Computed values

Calculations on AgRuRh<sub>2</sub>Co<sub>2</sub> intermetallic (Pmm2) (1 + 1 superlattice) with PBEsol yield a mean interatomic distance between silver and its 12 nearest neighbouring atoms of 2.726 angstrom.